Crystal	Space group	Method	Remark	Formation energy [eV per atom]
InGaLu$_{3}$N$_{5}$	Imm2, No. 44	r²SCAN+SOC	doubtful: it includes the strain energy of another functional's geometry	-1.18